{"compound": "vacancy on the Ga site near the interface of SiO2 on both polar surfaces of Al0.25Ga0.75N", "system": "0.8 Å into the Al0.25Ga0.75N from interface 1, the metal face, (0001), of Al0.25Ga0.75N against SiO2, at a site bonded to 3 N + 1 O", "method": "DFT-HSE06", "remark": "one site in one model; a metastable level; includes a wider rearrangement of the stack; not converged with the cell's size; this method missed its lab check", "vertical transition level relative to the valence band maximum of Al0.25Ga0.75N, q = 0 → -1 [eV]": 3.00, "relaxation energy after the vertical transition from charge 0 to -1 [eV]": 0.86, "vertical transition level relative to the valence band maximum of Al0.25Ga0.75N, q = -1 → 0 [eV]": 1.33, "relaxation energy after the vertical transition from charge -1 to 0 [eV]": 0.81, "mass-weighted displacement ΔQ between charge states 0 and -1 [amu^½ Å]": 2.3}